First-principles data

DFT-r2SCAN gives an oxygen interstitial defect in monoclinic YAl3N4 (Cm, monoclinic) (an ordered alloy) a d_min(O–N), q = 0 of 1.53 Å and a d_min(O–Al), q = -2 of 1.74 Å.